Calculated properties

formula	symmetry	case	method	remark	result
monoclinic hafnium dioxide	P2$_{1}$/c	complex of a N dopant on an O site and a Sr dopant on a Hf site, charge state -1, 3-fold coordinated O site, C1 symmetry	HSE06 at r2SCAN's lattice	-	length of the defect's N-O bond 1.510 Å
CHCH$_{2}$OH* + O* -> CCH$_{2}$OH* + OH* on Ru (0001)	-	-	r2SCAN+rVV10//rev-vdW-DF2	not checked against measurements	reaction energy E$_{rxn}$, non-interacting separate adsorbates 0.26 eV
platinum dialuminide	Fm$\bar{3}$m	Pt antisite on the Al site	PBEsol + dilute-defect thermodynamics	not checked against measurements	E$_{f}$^eff (300 °C, stoichiometric) 2.65 eV; effective formation energy at 300 °C with 0.2 at.% excess Al 3.73 eV; effective formation energy at 300 °C with 0.2 at.% excess Pt 2.12 eV
amorphous Al$_{2}$O$_{3}$ film surface with an areal OH density of 7.2/nm²	-	reaction [C5H7O2]* + Mo(NtBu)2(NMe2)2 → NMe2* + [C5H7O2]Mo(NtBu)2(NMe2)* (Mo(NtBu)2(NMe2)2 = bis(tert-butylimido)bis(dimethylamido)molybdenum) at a full inhibitor layer of acetylacetone (enol) (bound by Hacac + OH* → C5H7O2* + H2O; 3.6 per nm²), less one molecule per cell,, 1.11 nm² supercell	optB88-vdW//r2SCAN+rVV10	not checked against measurements; a lower path may exist; crowded by its periodic images; one patch of a glass that a learned potential made; the slab has a lower form	activation barrier from the adsorbed state 2.74 eV
unsupported w-AlN(11$\bar{2}$0) film (P6_3mc, 12 cation layers)	-	unpassivated	one-shot HSE06 on r2SCAN+rVV10 orbitals and geometries	not checked against measurements; the k-mesh can miss a band edge	VBM depth below the mean vacuum level of the two faces 6.70 eV; mean of the top- and bottom-surface EAs 2.22 eV; calculated bandgap (counting any surface states) 4.48 eV
copper	Fm$\bar{3}$m	C-P pair (interstitial C and P on Cu's site), periodic simulation cell of 108 sites	PBEsol on rescaled r2SCAN geometries	not checked against measurements	binding energy (most stable structure identified, positive for attraction and negative for repulsion) 0.271 eV
amorphous ternary oxide containing indium and zinc in a mole ratio of 1 to 3	-	Zn atom (bonded to 5 O; to 4 O without the defect; 3.64 Å from the defect) at an O vacancy holding one H (charge +1; as H on metal; the missing O was bonded to 2 In and 2 Zn; nearest metals Zn at 1.8 Å, In at 2.2 Å, In at 2.4 Å, Zn at 2.6 Å and Zn at 3.0 Å)	r2SCAN meta-GGA	such values missed their lab check; a learned potential made the glass	⁶⁷Zn quadrupole coupling C_Q (eQV_zz/h) -18.4 MHz; quadrupolar asymmetry parameter η$_{Q}$ 0.36
antipolar o-ZrO$_{2}$ (Pbca)	-	lattice-matched to the polar phase's (111) plane under +3% biaxial strain, in its own preferred orientation by energy	r2SCAN+rVV10	-	volume per cation 34.90 Å^3; σ$_{in}$-plane, mean (+ tensile, − compressive) 10.9 GPa
orthorhombic Hf0.5Zr0.5O2 between TiN(111) electrodes	-	Ti atom (bonded to 5 N at 2.07 to 2.14 Å; 2.2 Å from the defect's centre; 2.3 Å into the electrode from the electrode's outer plane that the polarization points away from) at an N vacancy (3.5 Å into the electrode from the electrode's outer plane that the polarization points towards) in a stack	PBEsol ΔSCF on r2SCAN geometries	atoms' shifts narrowly missed their lab check; one small model of the interface; the stack's own moments are left out	Ti 2p3/2 binding energy relative to the Fermi level, calibrated to one measured line 455.33 eV; shift in the titanium 2p binding energy from its average in the interior of the electrode in the structure without the defect -0.24 eV; Ti 2p core-level shift in the initial-state approximation, relative to the average for atoms inside the electrode in the absence of the defect -0.31 eV; screening term of ΔBE(Ti 2p) vs. avg. BE inside the electrode without the defect 0.07 eV
H-covered Co(0001) (1 ML, fcc sites)	-	aniline adsorbed, 0.84 nm² supercell	optB88-vdW//r2SCAN+rVV10	not checked against measurements	ΔE$_{ads}$ for the molecularly adsorbed state (negative = stable) -0.78 eV
gaseous SiCl3(NiPr2)	-	name: trichloro(diisopropylamino)silane	ωB97X-D3(BJ)	-	θ$_{max}$(Cl–Si–N) 114 degrees
splitting of a C6 chain into 2 CCC units (all species adsorbed) on the aluminum-terminated (110) face of Al$_{3}$Ti	-	chain-C6: a chain of bare carbon atoms	harmonic transition-state theory on r2SCAN+rVV10//rev-vdW-DF2	the same calculation in rev-vdW-DF2 missed its lab check on barriers; the surface itself rearranges	lg(k$_{fwd}$/s⁻¹) at 200 °C 9.7; lg(k$_{fwd}$/s⁻¹) at 300 °C 10.3; lg(k$_{fwd}$/s⁻¹) at 400 °C 10.7; log10 of the backward rate constant in site⁻¹ s⁻¹ at 300 °C and unit coverages -7.1
CH$_{3}$CCH$_{2}$N(CH$_{3}$)CH$_{3}$ adsorbed on the Ni/Si termination of NiSi(111)	-	-	optB88-vdW//rev-vdW-DF2	the same calculation in rev-vdW-DF2 missed its lab check	formation energy w.r.t. CH$_{4}$(g) + NH$_{3}$(g) + H$_{2}$(g) 2.93 eV
α-PbO$_{2}$-type TiO$_{2}$ co-doped with 1 W on Ti sites and 2 N on O sites in 8 formula units	-	most favorable arrangement found, no external stress	DFT-LDA	the same calculation in r2SCAN+rVV10 missed its lab check; these methods wrongly put other TiO2 phases below rutile; the α-PbO2-type cell's phonons weren't tested	relative energy (rutile = 0) -27.6 meV per formula unit
wurtzite GaN	P63mc	interstitial Mo	DD-RSH-CAM	a lower state may be missing; a further charge may be stable; this method missed its lab check	lowest thermodynamically stable charge state 0.00 e
A-type lanthanum(III) oxide	-	Pd dopant on a La site	DD-RSH-CAM	-	closest palladium–oxygen distance, charge state -2 2.09 Å; off-center distance of the Pd dopant, charge state -2 1.06 Å; closest palladium–oxygen distance, charge state -3 2.06 Å; off-center distance of the Pd dopant, charge state -3 1.21 Å